First-principles data

Within r2SCAN, neutral Hf on the Al site (Hf_Al) (site 2 of 4) in rhombohedral ZrHfAl4C5 (R3m, #160) (33-atom cell) is found to have a mean outward shift of the defect site's first shell of neighbours of 0.093 Å and a largest shift of a host atom of 0.142 Å. Within r2SCAN, a neutral Zr vacancy in ZrTi3N4 (Pm-3m) (32-atom cell) is found to have a mean outward shift of the defect site's first shell of neighbours of -0.017 Å and a largest shift of a host atom of 0.121 Å.